First-principles data

Task: estimate the PBE result for the (001) face of perovskite CdSnO3 (11.1 Å film).
Answer: E_surf 1.02 J/m2

Task: estimate the PBEsol result for the (11-20) surface of Cd2SSe in R-3m (7.9 Å film).
Answer: electron affinity χ 5.06 eV

Q: What does PBEsol give for a neutral vacant Ge site in Si2GeSn in R3m, No. 160 (28-atom cell, from the pure elements) (remark: doubtful: it includes the strain energy of another functional's geometry)?
A: The defect formation energy is 0.88 eV.

Task: estimate the PBE result for Rb3Au3Sb2 in R-3m, No. 166.
Answer: theoretical band gap 1.22 eV